DFT results

rutile (TiO₂), hydrogen in an interstitial position, charge 0, spin 1/2, about C1 symmetry, nucleus: Ti with 6 O at 1.90 to 2.01 Å, 3.56 Å from the atom with the most spin / DD-PBE0 on HSE06 geometries (remark: not checked against measurements) / ⁴⁷Ti quadrupolar coupling constant -15.2 MHz